DFT results

Al$_{7}$Zn$_{2}$(10$\bar{1}$0) slab (P$\bar{3}$1m, no. 162), 16.9-Å-thick slab
functional: vdW-DF2
E$_{vac}$ − E$_{F}$: 4.33 eV

InPt$_{2}$SrSb(100) slab (P2$_{1}$/m, no. 11), 9.4-Å-thick slab
functional: PBEsol
E$_{vac}$ − E$_{F}$: 3.91 eV

Al$_{4}$RhIr, film with its surfaces parallel to the (010) planes, thickness ≈ 7 Å, indices referred to the ordered cell
functional: LDA
E$_{vac}$ − E$_{F}$: 4.46 eV

CuAgLa$_{2}$(100) slab (Pmn2$_{1}$, no. 31), 9.4-Å-thick slab
functional: HSE06
E$_{vac}$ − E$_{F}$: 3.11 eV